Computed values

r²SCAN+rVV10 gives Rb2Pm2HfTe6 (space group C2/m) a distance to the next valence band of 0.00 eV.